Computed values

Q: What does r²SCAN+D3(BJ)-ATM give for As substituting for P (7-fold site) in Na6WP4 (P63mc, No. 186) (substituted fraction x = 1/16)?
A: The calculated largest spacing between adjacent energy levels near the Fermi level is 1.486 eV and the calculated HOMO-LUMO gap is 1.486 eV.

Q: What does DD-r²SCANH give for a neutral Se vacancy (site 1 of 3) in Ga8TeSe3S4 (Pm) (32-atom cell)?
A: The calculated largest spacing between adjacent energy levels near the Fermi level is 1.187 eV and the calculated HOMO-LUMO gap is 1.187 eV.